DFT results

* V$_2$Se$_3$ (space group P2$_1$/m): DFT-HSE06 conduction-band effective mass 1.40 m_e